Calculated properties

ωB97M-V//ωB97X-D3(BJ) predicts that gaseous P(SH) (name: (sulfanyl)phosphorus) has a proportion of P 3p character in the extra electron's orbital in the optimised anion structure of 91 %, a proportion of H 1s character in the extra electron's orbital in the optimised anion structure of 4 % and an excess-electron orbital RMS radius (optimised anion) of 1.8 Å.